{"formula": "amorphous 3:1:2 indium-gallium-zinc oxide", "case": "In atom (bonded to 6 O at 2.06 to 2.28 Å), quenched structure 2, no defects", "xc": "r²SCAN with semicore states", "remark": "such values missed their lab check, which had only other elements; a learned potential made the glass", "nuclear quadrupole interaction constant C_Q(¹¹⁵In) [MHz]": 187}
{"formula": "Ru", "case": "Ru vacancy (V(Ru)), at the energy minimum of the migration path", "xc": "GGA-PBEsol", "remark": "this method missed its lab check", "lowest principal elastic dipole moment (positive sign: defect expands the lattice) [eV]": -9.0, "middle principal value of the elastic dipole tensor Pij (positive = expands the crystal) [eV]": -8.9, "largest principal value of the elastic dipole tensor (positive for lattice expansion) [eV]": -8.9}
{"formula": "slab model of the tetragonal ZrO2 (112) surface (P42/nmc, free-standing, 5 cation layers)", "case": "hkl relative to a 3.6 Å × 3.6 Å × 5.2 Å cell, unpassivated, symmetry enforced", "xc": "HSE06 on r²SCAN+rVV10 geometries", "remark": "this method missed its lab check; keeps its phase only while its symmetry is held; the k-mesh can miss a band edge", "mean bulk-based ionization potential (IP) of the top and bottom surfaces [eV]": 7.20}
{"formula": "Pb-substituted Ruddlesden-Popper Sr3Ti2O7 (1 Pb on Sr sites per 2 f.u.)", "case": "stress-free, space group P1, the ideal Ruddlesden-Popper cell's axes a ≤ b", "xc": "r²SCAN+rVV10", "remark": "not checked against measurements; the cell is polar, so this may be a frozen ferroelectric's response; includes local shifts around the defects", "ionic polarization calculated from formal charges [μC cm⁻²]": 7.3}
{"formula": "4H-SiC", "case": "Sr-on-C substitution (Sr(C)), lattice site of multiplicity 2 and Wyckoff letter a, bonded to 4 Si, bond lengths averaging 1.89 Å", "xc": "r2SCAN meta-GGA", "Bader charge of the Sr atom in charge state +5 [e]": 1.42, "Bader charge of the Sr atom in charge state +4 [e]": 1.28, "Bader charge of the Sr atom in charge state +3 [e]": 1.25, "Bader charge of the Sr atom in charge state +1 [e]": 1.16, "Bader charge of the Sr atom in charge state -1 [e]": 1.11}
{"formula": "perovskite-phase BaZrO3 with Ca occupying 2 of the Ba sites in 8 formula units", "case": "one quasi-random cell, stress-free, space group Pmm2", "xc": "r²SCAN+rVV10", "remark": "not checked against measurements", "average length of the bonds to calcium [Å]": 2.597, "shortest Ca–X bond (X = any bonded atom) [Å]": 2.445, "effective coordination number of Ca": 6.9, "largest calcium shift from the ideal position [Å]": 0.40, "average length of the bonds to barium [Å]": 2.869, "shortest Ba–X bond (X = any bonded atom) [Å]": 2.657}
{"formula": "the gas-phase ion-pair formation e⁻ + W(CO)4(NCMe) → W(CO)4⁻ + MeCN⁺ + e⁻", "case": "NCMe: acetonitrile", "xc": "PBE0-D3(BJ)//ωB97X-D3(BJ)", "remark": "not checked against measurements", "0 K thermochemical threshold energy [eV]": 11.41}
{"formula": "β-Si3N4", "sg": "P63/m", "case": "Zr on Si's site, in its lowest form at each charge", "xc": "HSE06 hybrid DFT", "remark": "the supercell may bias an open shell's anisotropy; not checked against measurements", "E_f(strained) − E_f(unstrained) for q = -1 at EF = E_VBM, hydrostatic ΔV/V0 = -1.5% [meV]": 345, "E_f(strained) − E_f(unstrained) for q = -1 at EF = E_VBM, hydrostatic ΔV/V0 = +1.5% [meV]": -341, "strain-induced shift in formation energy under -2% in-plane biaxial strain on (001), q = -1, EF = E_VBM [meV]": 547, "strain-induced shift in formation energy under +2% in-plane biaxial strain on (001), q = -1, EF = E_VBM [meV]": -563, "E_form(ε = -1%) − E_form(ε = 0), uniaxial σ ∥ [100], q = -1, EF = EV, lowest-energy orientation [meV]": 28, "E_form(ε = +1%) − E_form(ε = 0), uniaxial σ ∥ [100], q = -1, EF = EV, lowest-energy orientation [meV]": -167}